formula & symmetry & case & functional & remark & result \\
\hline
tetragonal Rb2CdCl4 (rubidium cadmium chloride) & I4/mmm & - & MS2 & - & average electron effective mass 0.51 m_e \\
NaCl-type CdS & - & Zn replacing Cd (ZnCd), 1 out of 16 & PET-OMAD-S (machine-learned potential) & - & substitution energy E_sub 0.1 eV \\
trigonal NbWSSe3 & P3m1 & neutral vacancy on the W sublattice (VW), supercell of 24 atoms & r2SCAN+rVV10 & - & density of states within about 0.4 eV of the Fermi energy 0.654 states/eV per atom \\
tetragonal Ru-Pt compound RuPt & P4/mmm & -1.6% biaxial strain in the (001) plane & GGA-PBEsol & doubtful: the k-mesh, or the interpolation on it, may be too coarse & unit-cell parameter c 3.936 Å \\